| compound | space group | system | experiment | functional | result |
|---|---|---|---|---|---|
| LaScCu₂ | Fm3̄m | - | - | TPSS | calculated energy gap 0.00 eV |
| InAlN2 | P3m1 | +1.6% uniaxial strain along [1-100] | Al0.5In0.5N (alloy, wurtzite, P63mc): optical gap 2.56 eV (film, sputtered on sapphire, degenerate n-type 10^20-10^21 cm-3, Burstein-Moss shifted) | DFT-HSE06 | calculated smallest valence-to-conduction band gap at the same k-point 2.050 eV |